Q: What does r2SCAN meta-GGA give for the MnAlN₂(111) surface [I-42d]?
A: The surface energy is 1.82 J/m².

Q: What does r²SCAN+rVV10 give for the K₂Sb₂Te₃(10-11) surface [R-3m] (remark: perhaps lowered by a distortion)?
A: The surface energy is 0.01 J/m².

Q: What does r²SCAN+rVV10 give for the CoBrF(101) surface [Pmn2₁] (remark: perhaps lowered by a distortion)?
A: The surface energy is 0.21 J/m².

Task: estimate the r2SCAN meta-GGA result for the TiMnFeAl(100) surface [F-43m].
Answer: surface energy 2.03 J/m²

Task: estimate the r2SCAN meta-GGA result for the (11-20) surface of MnRhGa [P3m1].
Answer: surface energy 1.49 J/m²

Task: estimate the r²SCAN+rVV10 result for the Fr₃RbPt₂BiSb₃(20-1) surface [Pm] (remark: may be polar).
Answer: surface energy 0.33 J/m²

Task: estimate the r2SCAN meta-GGA result for the (103) surface of FeV2O4 [I41/amd].
Answer: surface energy 1.37 J/m²

Task: estimate the r²SCAN+rVV10 result for the anti-Ruddlesden-Popper Ca₄Sb₂O(001) surface [I4/mmm].
Answer: surface energy 0.57 J/m²

Q: What does r2SCAN meta-GGA give for the PbInTiS₄(201) surface [Pnma]?
A: The surface energy is 0.43 J/m².

Q: What does r2SCAN meta-GGA give for the (210) surface of Na2Zn2O3 [P41212]?
A: The surface energy is 0.75 J/m².

Task: estimate the r2SCAN meta-GGA result for the NaBaHgSb(101) surface [P4/nmm].
Answer: surface energy 0.36 J/m²

Q: What does r2SCAN meta-GGA give for the (102) surface of MnFe3N4 [I-42m]?
A: The surface energy is 1.61 J/m².

Q: What does r2SCAN meta-GGA give for the Y₂CrNiSi₄(101) surface [Pmmn]?
A: The surface energy is 1.63 J/m².

Q: What does r2SCAN meta-GGA give for the Be₁₃Si₃B₆C₂(100) surface [I-43m]?
A: The surface energy is 3.23 J/m².

Task: estimate the DFT (PBEsol) result for the W₂AlB₂(010) surface [Cmmm].
Answer: surface energy 2.45 J/m²

Task: estimate the r²SCAN+rVV10 result for the LiCa₂BiO(100) surface [P4/mmm] (remark: may be polar).
Answer: surface energy 1.03 J/m²